{"formula": "(0001) surface of α-Al2O3, hydroxylated with 15.3 bridging OH per nm²", "case": "reaction O-H* + BF3 → O-BF2* + HF (first ligand exchange), A_cell = 1.37 nm²", "xc": "RPBE//r2SCAN+rVV10", "remark": "not checked against measurements", "energy of adsorption of the unreacted species (exothermic taken as negative) [eV]": -0.58, "ΔE_rxn (separated reactants → separated products) [eV]": 0.22, "reaction energy ΔE from non-interacting reactants to adsorbed products, desorption not included [eV]": -0.05, "volatile by-product desorption energy [eV]": 0.27}
{"formula": "hydrogenated amorphous silicon, with 10% H (modelled as H12Si108)", "case": "reaction Si-Si + HBr → Si-Br + H-Si of one molecule with one Si-Si bond, at one 2.29 Å bond picked as typical, with the attacked Si bonded to 1 H and 3 Si, and the leaving Si to 4 Si at angles of 103°, 113° and 123° to the bond, with the molecule beside it, before it reacts", "xc": "r2SCAN+rVV10", "remark": "a learned potential made the glass", "Si(attacked)–Si(leaving) distance [Å]": 2.31, "distance of the molecule's bromine atom from the attacked silicon atom [Å]": 2.97, "distance between the Br of the molecule and the transferred H [Å]": 1.49, "distance of the transferred hydrogen atom from the leaving silicon atom [Å]": 2.33}
{"formula": "wurtzite-type GaN with magnesium substituted on 16.7% and hafnium on 16.7% of the cation sites", "case": "biaxially strained (0%) (0001) film, single Ga32Mg8Hf8N48 SQS, coherent polarization reversal through the layered hexagonal phase", "xc": "r2SCAN", "remark": "the same calculation in r2SCAN+rVV10 missed its lab check; real films switch at far lower fields", "intrinsic coercive field for forward switching, from the steepest slope of the energy path [MV/cm]": 27.7, "theoretical intrinsic coercivity from the steepest slope of the polarization-reversal path, backward [MV/cm]": 28.0}
{"formula": "chlorine-doped c-SrTiO3 (Pm-3m) (Cl on 4.17% of O sites, 2.1×10²¹ Cl atoms per cm³)", "case": "periodically doped with neutral impurities, r2SCAN cell parameters from before doping, excluding SOC", "xc": "TASK on r2SCAN geometries", "remark": "the same calculation in HSE06 missed its lab check; forms that distort the whole host were lower", "calculated energy gap change of the dopant-free host with an equal number of excess electrons in a homogeneous neutralizing background [eV]": 0.203, "electron optical effective mass (undoped host, same electron concentration, jellium background) [m₀]": 0.807, "unscreened plasma energy ħω_p of the undoped host at the same electron density in jellium [eV]": 1.89}
{"formula": "C", "sg": "Fd-3m", "case": "O on C's site next to S on C's site, charge +2, atom: S with 3 C at 1.68 Å and 1 O at 2.17 Å, part of the defect", "xc": "HSE06 ΔSCF on r2SCAN geometries", "remark": "such values missed their lab check, which had only other elements; one k-point can split like atoms by about 0.3 eV", "S 2p core-level binding energy shift relative to substitutional S on the C site in charge state +2 [eV]": -2.83}
{"formula": "wurtzite CdSe, space group P6₃mc (No. 186), doped with I at 2.78% of the Se sites (4.9×10^20 cm^-3)", "case": "ordered neutral dopants, r2SCAN+rVV10 lattice parameters of the pristine host, spin-orbit coupling neglected", "xc": "LAK on r2SCAN geometries", "remark": "not checked against measurements", "ΔE_VBM (doped minus undoped, host cores aligned) [eV]": -0.027, "Bloch character retained by the valence band edge [%]": 96, "I share of the VB edge [%]": 0.6, "shift of the conduction band minimum on doping, referenced to the host atomic cores [eV]": -0.015, "spectral weight P_Km(k) of the conduction band edge state [%]": 99, "I character of the CBM [%]": 0.8}
{"formula": "amorphous In-Zn oxide (In:Zn = 1:5)", "case": "Zn atom (bonded to 4 O at 1.93 to 2.04 Å), defect-free, quenched sample 5", "xc": "r2SCAN with semicore states", "remark": "such values missed their lab check; a learned potential made the glass", "QCC C_Q for Zn-67 [MHz]": 30.2}
{"formula": "ferroelectric Pca2_1 ZrO2(001) film sandwiched between W(110) electrodes under short-circuit conditions", "case": "8 cation planes thick, bcc W strained to fit the film, abrupt single-domain model, polarization counted from cubic fluorite, with 1/2 O removed and 1/2 F added for each outermost cation at its top interface, polarized away from the top interface, planes counted from the interface that the polarization points away from", "xc": "r2SCAN+rVV10", "remark": "not checked against measurements", "average Bader charge of the cations in cation plane 1 [e]": 2.47, "average Bader charge of the cations in cation plane 2 [e]": 2.68, "average Bader charge of the cations in cation plane 3 [e]": 2.68, "average Bader charge of the cations in cation plane 4 [e]": 2.68, "average Bader charge of the cations in cation plane 5 [e]": 2.68, "average Bader charge of the cations in cation plane 6 [e]": 2.68}
{"formula": "third transition state, F⁻(aq) cleavage of Si-O in SiF3-OSi(OH)3 (cluster model of SiO2)", "case": "1 further explicit water, etchant at 1 mol/L, associative path; at this point: Si-O breaks and H transfer", "xc": "B3LYP-D4/C-PCM", "Si-O bond distance (bond to the leaving group) [Å]": 1.957, "magnitude of the imaginary frequency ν‡ [cm-1]": 1224}
{"formula": "m-HfO2", "case": "v_O-v_O pair, on O bonded to 4 Hf at 2.20 Å on average and O bonded to 3 Hf at 2.08 Å on average, magnetization 0 μB per cell at charge +2 and 1 μB per cell at charge +1, not the lowest-energy form at charge +2", "xc": "r2SCAN", "remark": "the pair isn't bound at some charges; the host also self-traps holes; such values missed their lab check", "luminescence band width at 0 K for capture of a hole by the defect with charge +1 [eV]": 0.44}
{"formula": "oxidative addition RhCl(PF3)(g) + HBr(g) → RhHBrCl(PF3)(g)", "xc": "collision theory for hard spheres 5 Å across", "remark": "not checked against measurements; no saddle was found, and the real rate may be far lower; needs a change of spin, so may be far slower; another path, which needs no crossing of spins, may set the rate; may be far slower at low pressure", "singlet-channel upper bound on log₁₀[k_∞(100 °C)/(cm³ molecule⁻¹ s⁻¹)]": -9.5, "singlet-channel upper bound on log₁₀[k_∞(200 °C)/(cm³ molecule⁻¹ s⁻¹)]": -9.5, "singlet-channel upper bound on log₁₀[k_∞(300 °C)/(cm³ molecule⁻¹ s⁻¹)]": -9.5, "singlet-channel upper bound on log₁₀[k_∞(400 °C)/(cm³ molecule⁻¹ s⁻¹)]": -9.4}
{"formula": "Re4/Cu(100)", "case": "unreacted with the surface", "xc": "PBEsol", "remark": "the same calculation in r2SCAN+rVV10 missed its lab check; the heaped form may be barely stable, or a saddle", "flat-lying to heaped or upright conversion energy [eV]": 1.99}
{"formula": "InP", "sg": "F-43m", "case": "P recoil, single 9.09 eV recoil event, 4 In nearest neighbours, 144-atom supercell at 0 K, initial velocity ~3° from [111] and 68° from the vector to one of those neighbours, aimed to miss the In atom 4.4 Å ahead by 2.2 Å", "xc": "r2SCAN molecular dynamics", "time to peak potential energy [fs]": 67.4, "PKA displacement at the potential energy maximum [Å]": 3.15, "minimum In–In distance reached in the cell [Å]": 2.59, "minimum In–P distance reached in the cell [Å]": 2.30, "minimum P–P distance reached in the cell [Å]": 1.94}
{"formula": "In-Ga-Zn oxide (amorphous, 1:4:1 metal atomic ratio)", "case": "In atom (with a share of the trapped electrons; neighbours O at 2.14, 2.23, 2.35 and 2.62 Å; nearest metal Zn at 2.90 Å; 4.02 Å from the defect) at interstitial H (charge -1; as a hydroxyl; nearest metals Zn at 2.4 Å, Ga at 2.5 Å, In at 2.6 Å, Zn at 2.7 Å and Zn at 2.7 Å)", "xc": "HSE06 on r2SCAN geometries", "remark": "such values missed their lab check, which had only other elements; a learned potential made the glass; it may ionize in a larger cell; metals trap two of the electrons, and in HSE06 such forms are almost never as stable as charge +1", "QCC C_Q for In-115 [MHz]": -328, "asymmetry parameter of the nuclear quadrupole interaction": 0.63}
{"formula": "a-Ga-Zn-O (cation ratio Ga:Zn = 1:1)", "case": "O atom (bonded to 2 Ga and 2 Zn; to 2 Ga and 1 Zn without the defect; 3.04 Å from the defect) at an O vacancy (charge 0; the missing O was bonded to 2 Ga and 1 Zn; nearest metals Ga at 1.4 Å, Zn at 1.8 Å, Ga at 2.0 Å, Zn at 3.1 Å and Zn at 3.2 Å)", "xc": "LAK on r2SCAN geometries", "remark": "such values missed their lab check; a learned potential made the glass", "C_Q(¹⁷O) [MHz]": 3.14}
{"formula": "a-Ga-Zn-O (cation ratio Ga:Zn = 5:1)", "case": "Ga atom (bonded to 4 O; 3.47 Å from the defect) at an O vacancy (charge 0; the missing O was bonded to 3 Ga; nearest metals Ga at 1.2 Å, Ga at 1.7 Å, Ga at 2.6 Å, Ga at 3.1 Å and Ga at 3.1 Å)", "xc": "HSE06 on r2SCAN geometries", "remark": "such values missed their lab check; a learned potential made the glass; includes a lasting rearrangement of the glass", "quadrupole interaction constant C_Q of the ⁷¹Ga nucleus [MHz]": -16.6}